Calculated properties

Q: What does HSE06 give for nitrogen on the oxygen site near the interface of a-HfO$_{2}$ on a-InGa$_{3}$Zn$_{2}$O$_{8}$ (1.9 Å from interface 1 in a-HfO$_{2}$, coordinated by 3 Hf and 1 Zn) (remark: one site in one model; a metastable level; this method missed its lab check)?
A: The vertical level above valence band of amorphous InGa3Zn2O8 (charge 0 to -1) is 3.40 eV, the relaxation energy after the vertical transition (charge 0 to -1) is 1.29 eV, the vertical level above valence band of amorphous InGa3Zn2O8 (charge -1 to 0) is 1.02 eV, the relaxation energy after the vertical transition (charge -1 to 0) is 1.10 eV and the mass-weighted displacement ΔQ between the charge states (0/-1) is 4.2 amu^½ Å.